Within r²SCAN, La1 Se4 Sr3 (space group Cmmm, #65) is found to have a near-Fermi-level density of states (DOS, window half-width ≈ 0.2 eV) of 0.291 states/eV per atom. MgZr2Pt4Zn (space group R-3m) was studied in r2SCAN+SOC, where its near-Fermi-level density of states (DOS, window half-width ≈ 0.2 eV) equals 0.488 states/eV per atom. Within TASK, ordered HgSnS0.5Te1.5 (space group Pmmm, #47) (lattice parameters set to Pb2Sn2STe3 values) is found to have a near-Fermi-level density of states (DOS, window half-width ≈ 0.2 eV) of 0.335 states/eV per atom. Within PBEsol, Bi1 P1 Sc2 (space group P63/mmc, #194) is found to have a near-Fermi-level density of states (DOS, window half-width ≈ 0.2 eV) of 0.667 states/eV per atom.